| crystal | symmetry | functional | remark | result | experimental value |
|---|---|---|---|---|---|
| KNbS2 (potassium niobium sulfide) | P6_3/mmc, no. 194 | HSE06 hybrid DFT | - | computed least direct gap 1.54 eV | - |
| Tl2BaTe2 | R-3m | HSE06 hybrid DFT | - | computed least direct gap 2.22 eV | - |
| InI | Fm-3m | HSE06 hybrid DFT | - | computed least direct gap 1.73 eV | - |
| monoclinic Ba2TiO4 | - | HSE06 hybrid DFT | - | computed least direct gap 5.87 eV; density 5.15 g/cm³; energy above competing phases -41 meV/atom | density 5.3 g/cm³ (pycnometric) |
| Nd2FeAlO6 | P21/c | HSE06 hybrid DFT | 4f levels left out | computed least direct gap 3.80 eV | - |
| Pb3O4 (lead oxide) | Pbam, no. 55 | HSE06 hybrid DFT | - | computed least direct gap 2.41 eV | - |
| PtO(OH) | Pmn2_1, no. 31 | HSE06 hybrid DFT | - | computed least direct gap 1.98 eV; density 9.88 g/cm³; energy above competing phases 185 meV/atom | - |
| plumboselite (Pb3O2(SeO3)) | Cmc2_1, no. 36 | HSE06 hybrid DFT | - | computed least direct gap 3.68 eV | - |
| SrMnO2 (strontium manganese oxide) | R-3m, no. 166 | r2SCAN+U | - | computed least direct gap 2.89 eV | - |
| CoMnS2 (cobalt manganese sulfide) | P6_3mc, no. 186 | r2SCAN meta-GGA | - | computed least direct gap 0.92 eV | - |
| orthorhombic SrF2 | - | HSE06 hybrid DFT | - | computed least direct gap 9.31 eV; density 4.65 g/cm³ | SrF2 (Fm-3m): density 4.24 g/cm³ (293 K) |
| GdBO3 | P2_12_12_1, no. 19 | DFT (PBE) | - | computed least direct gap 3.03 eV | - |
| Cs3RbSn4 intermetallic | P2_1/m, no. 11 | r2SCAN meta-GGA | - | computed least direct gap 1.39 eV | - |
| BaMg2F6 (barium magnesium fluoride) | P4/mmm, no. 123 | HSE06 hybrid DFT | - | computed least direct gap 9.53 eV | - |
| TlInTeSe | Fmmm, no. 69 | HSE06 hybrid DFT | - | computed least direct gap 1.03 eV | - |
| AgMg3AlS5 (silver magnesium aluminum sulfide) | Cm, no. 8 | HSE06 hybrid DFT | - | computed least direct gap 2.56 eV; density 3.49 g/cm³ | - |